DFT results

- BaMo6Se8 (R-3): r2SCAN meta-GGA dNN(Mo–Se) 2.51 Å, dNN(Ba–Se) 3.11 Å
- trigonal CaYRh2As2 (P-3m1): r2SCAN meta-GGA Fermi-level DOS projected onto Ca 3d orbitals (per eV per Ca atom) 0.37, Fermi-level DOS projected onto Y 4d orbitals (per eV per Y atom) 0.54, Fermi-level DOS projected onto Rh 4d orbitals (per eV per Rh atom) 1.16, Fermi-level DOS projected onto As 4s orbitals (per eV per As atom) 0.022, Fermi-level DOS projected onto As 4p orbitals (per eV per As atom) 0.82
- tetragonal Ca2MgPd4Sb3 (P-4m2): r2SCAN meta-GGA Drude plasma frequency 4.11 eV, rms band velocity at the Fermi level 5.81 ×10⁵ m/s, figure of merit ρ0λ 17.5 ×10⁻¹⁶ Ω m², smallest principal plasma frequency 3.94 eV, largest principal plasma frequency 4.20 eV, resistivity scaling figure of merit ρλ for the best axis 16.1 ×10⁻¹⁶ Ω m²
- tetragonal CaMgPd2 (P4/mmm): r2SCAN meta-GGA mean Bader charge on calcium atoms 1.30 e, mean Bader charge on magnesium atoms 1.55 e, mean Bader charge on palladium atoms -1.42 e
- monoclinic RbFeRuCl6 (C2): r2SCAN+U+rVV10 shifted to the HSE06 gap static refractive index n(0) 1.91, high-frequency dielectric constant ε∞ 3.64, real refractive index (589 nm) 1.91, long-wavelength birefringence 0.104, birefringence at a wavelength of 589 nm 0.026, photon energy at which the direct absorption coefficient reaches 1 μm⁻¹ 1.14 eV
- trigonal Cs3K2CeF9 (P-3m1): r2SCAN meta-GGA heat of formation -3.3 eV atom⁻¹
- monoclinic Mg5In5Sn2 (C2/m): r2SCAN meta-GGA heat of formation -0.1 eV atom⁻¹
- monoclinic Ba3CrHf2O9 (C2/m): r2SCAN+U average QTAIM atomic volume of Ba 21.2 Å3, average QTAIM atomic volume of Cr 7.0 Å3, average QTAIM atomic volume of Hf 9.8 Å3, average QTAIM atomic volume of O 12.8 Å3
- triclinic C8H24AsInSi2 (P-1): HSE06 hybrid DFT calculated smallest direct band-gap energy Eg,dir 4.78 eV, calculated fundamental gap including spin–orbit effects 4.74 eV
- Sc3PdAl3Ge2 (P-62m): r2SCAN meta-GGA electron occupation of the 3d subshell per scandium atom 1.9, normalized first moment of the occupied Sc 3d projected density of states about EF -2.30 eV, electron occupation of the 4d subshell per palladium atom 9.3, normalized first moment of the occupied Pd 4d projected density of states about EF -4.59 eV, electron occupation of the 3p subshell per aluminum atom 2.3, normalized first moment of the occupied Al 3p projected density of states about EF -3.95 eV
- monoclinic ZnNi2O3(O2) (C2/m): r2SCAN+U C46 -12.0 GPa
- orthorhombic Ti9Se2 (Pbam): r2SCAN meta-GGA dNN(Ti–Se) 2.60 Å, shortest Ti–Ti distance 2.74 Å
- rhombohedral Na3Tl3SnCl8 (R-3m): r2SCAN+rVV10 electron occupation of the 3p subshell per chlorine atom 5.6, occupied Cl 3p band center relative to the valence band maximum -2.47 eV
- Zr3Ni2Si3 (Cmcm): r2SCAN meta-GGA reflectivity for light of wavelength 450 nm 46 %, reflectivity for light of wavelength 550 nm 49 %, reflectivity for light of wavelength 633 nm 49 %, reflectivity for light of wavelength 650 nm 49 %
- tetragonal Pa3N4Se (P4/mmm): r2SCAN meta-GGA Vzz(N) 0.48 ×10²¹ V/m², asymmetry parameter of the electric field gradient at N 0.95, N quadrupolar coupling constant CQ (absolute value) 0.236 MHz, highest ν_NQR(N) 0.233 MHz, Vzz(Se) -4.58 ×10²¹ V/m², asymmetry parameter of the electric field gradient at Se 0.00
- cubic Sr2MgPtO6 (Fm-3m): r2SCAN meta-GGA N(EF) including spin-orbit coupling 0.41 per eV per atom
- monoclinic Sr10Pd (C2/m): r2SCAN meta-GGA heat of formation -0.2 eV atom⁻¹
- BaScTe2F (P4/mmm): HSE06 hybrid DFT calculated smallest direct band-gap energy Eg,dir 0.88 eV, calculated fundamental gap including spin–orbit effects 0.86 eV, calculated smallest direct gap including spin–orbit coupling (SOC) 0.86 eV
- orthorhombic Be2B24C (C222): r2SCAN meta-GGA mean Bader charge on beryllium atoms 1.70 e, mean Bader charge on boron atoms -0.03 e, mean Bader charge on carbon atoms -2.58 e
- monoclinic Y4PtSeS2 (P2/m): r2SCAN meta-GGA electron occupation of the 3p subshell per sulfur atom 4.7, normalized first moment of the occupied S 3p projected density of states about EF -5.10 eV
- monoclinic C12H5Cl2F4Hg2NO2 (P21): r2SCAN+rVV10 dNN(H–C) 1.08 Å, dNN(N–O) 1.22 Å, dNN(C–F) 1.33 Å, shortest C–C distance 1.38 Å, dNN(Hg–C) 2.06 Å, dNN(Hg–Cl) 2.33 Å
- orthorhombic SrCeAg2F8 (Pmmm): r2SCAN shifted to the HSE06 gap calculated absorption onset relative to the band gap 0.16 eV, photon energy at which the direct absorption coefficient reaches 10 μm⁻¹ 1.91 eV, 589 nm absorption coefficient due to k-conserving transitions 4.4 per μm, η_max of an ideal 0.5 μm thick solar cell (direct transitions only) 24.2 %
- orthorhombic SrAlP (Pnma): r2SCAN meta-GGA heat of formation -0.9 eV atom⁻¹
- orthorhombic Y12Ni5Sn (Immm): r2SCAN meta-GGA volume 25 Å³ per atom